Cu2GeS3 in Imm2, Si substituting for Cu, 1 in 10; hybrid DFT (HSE06); near-Fermi-level density of states (DOS, window half-width ≈ 0.4 eV): 0.098 states/eV per atom
TaFe4Al3 in P4/mmm; DFT (r2SCAN); near-Fermi-level density of states (DOS, window half-width ≈ 0.4 eV): 0.655 states/eV per atom; spin polarisation of the electronic states near the Fermi level: -21.63 %; maximum atom-resolved spin moment: 2.048 Bohr magnetons
La4InCl5 in C2/m, no. 12, neutral Vac_La center (next to 5 Cl and 1 In), 30-atom cell; DFT (r2SCAN); near-Fermi-level density of states (DOS, window half-width ≈ 0.4 eV): 0.535 states/eV per atom
CoCu3Al4 in P4/mmm, no. 123; SOGGA; near-Fermi-level density of states (DOS, window half-width ≈ 0.4 eV): 0.297 states/eV per atom; spin polarisation of the electronic states near the Fermi level: -9.10 %; maximum atom-resolved spin moment: 0.487 Bohr magnetons
Mg3LaAl8 in P3m1, no. 156, Ge_Al center (site 1 of 4), 4.17% Ge; DFT (r2SCAN); near-Fermi-level density of states (DOS, window half-width ≈ 0.4 eV): 0.394 states/eV per atom
TaMoTe4, sheet; DFT (LDA); near-Fermi-level density of states (DOS, window half-width ≈ 0.4 eV): 0.465 states/eV per atom
Mg3Sc6O in R-3m, no. 166, neutral Mg_Sc center (site 1 of 2), 40-atom cell; hybrid DFT (HSE06); near-Fermi-level density of states (DOS, window half-width ≈ 0.4 eV): 0.895 states/eV per atom
Pd3NiGa4 in R3, Zn substituting for Ga (next to 6 Ga, 1 Ni and 6 Pd), 25% Zn; r²SCAN+rVV10; near-Fermi-level density of states (DOS, window half-width ≈ 0.4 eV): 0.406 states/eV per atom
L21 NbRu2Al, Au_Nb center, 1 in 8; MS0; near-Fermi-level density of states (DOS, window half-width ≈ 0.4 eV): 0.250 states/eV per atom
Hf9TiIn2 in P4/mmm, neutral In interstitial, 24-atom cell; HISS; near-Fermi-level density of states (DOS, window half-width ≈ 0.4 eV): 0.649 states/eV per atom
MoSi2C3 in P6_3mc, no. 186, neutral Vac_C center (next to 3 Mo and 1 Si), 48-atom cell; LAK; near-Fermi-level density of states (DOS, window half-width ≈ 0.4 eV): 0.304 states/eV per atom
Ba2Pd6BAs in C2/m, no. 12, neutral Vac_Pd center, 30-atom cell; hybrid DFT (HSE06); near-Fermi-level density of states (DOS, window half-width ≈ 0.4 eV): 0.371 states/eV per atom
Mg3Ag4Al in R-3m, neutral Ag vacancy (next to 6 Ag, 1 Al and 7 Mg), 32-atom cell; DFT (r2SCAN); near-Fermi-level density of states (DOS, window half-width ≈ 0.4 eV): 0.267 states/eV per atom
Sr4Zn3Ge in Pmm2, no. 25, neutral Vac_Zn center (site 1 of 3), 32-atom cell; r²SCAN+D3(BJ)-ATM; near-Fermi-level density of states (DOS, window half-width ≈ 0.4 eV): 0.679 states/eV per atom
Fe5Co7 in P3m1, no. 156; hybrid DFT (HSE06); near-Fermi-level density of states (DOS, window half-width ≈ 0.4 eV): 0.437 states/eV per atom; spin polarisation of the electronic states near the Fermi level: -48.19 %; maximum atom-resolved spin moment: 3.219 Bohr magnetons
YCuZn in P31m, no. 157; HISS; near-Fermi-level density of states (DOS, window half-width ≈ 0.4 eV): 0.549 states/eV per atom
Ca3GaN in Pm-3m, no. 221; hybrid DFT (HSE06); near-Fermi-level density of states (DOS, window half-width ≈ 0.4 eV): 0.497 states/eV per atom
RuPb2 in I4/mcm, no. 140; DFT-PBEsol; near-Fermi-level density of states (DOS, window half-width ≈ 0.4 eV): 0.871 states/eV per atom; Voigt–Reuss–Hill shear modulus: 46.68 GPa; modulus of elasticity (Hill average): 122.3 GPa; single-crystal elastic constant C11: 176.3 GPa; single-crystal elastic constant C12: 66.91 GPa; single-crystal elastic constant C13: 80.11 GPa
NbSnTe3Se in Pm, no. 6; r²SCAN-L; near-Fermi-level density of states (DOS, window half-width ≈ 0.4 eV): 0.432 states/eV per atom
isoferroplatinum (FePt3); AM05 (remark: not the ground state); near-Fermi-level density of states (DOS, window half-width ≈ 0.4 eV): 1.147 states/eV per atom; spin polarisation of the electronic states near the Fermi level: -41.43 %; maximum atom-resolved spin moment: 3.214 Bohr magnetons [experiment: ordered moment = 3.3 μB (Cu3Au type, for Fe, 0 K, saturation moment)]
Ba2Mg4Sn3Sb in P-4m2, no. 115, Ge_Sb center, 1 in 4; DFT (r2SCAN) (remark: doubtful); near-Fermi-level density of states (DOS, window half-width ≈ 0.4 eV): 0.242 states/eV per atom
Mg3Pd4Sb in R-3m, no. 166; DFT (r2SCAN); near-Fermi-level density of states (DOS, window half-width ≈ 0.4 eV): 0.287 states/eV per atom
ScHf5N5 in P-1; optB88-vdW; near-Fermi-level density of states (DOS, window half-width ≈ 0.4 eV): 0.329 states/eV per atom
Pt5Cu4 in P1; DFT (r2SCAN); near-Fermi-level density of states (DOS, window half-width ≈ 0.4 eV): 0.763 states/eV per atom